First-principles data

## the aqueous cleavage of the Ge-N bond of GeF3-NHGe(OH)3 (a cluster model of the oxidised surface of a nitride of Ge) by HCl, 3 further explicit waters, etchant at 1 mol/L, its parts already together, associative path
r²SCAN-D4/SMD//B3LYP-D4 results
remark: this method missed its lab check; no saddle was found, so a constrained structure stands in for it
relative free energy ΔG of the Ge–N bond-breaking transition state TS5 at 25 °C (separated reactants taken as zero): -26.4 kJ mol⁻¹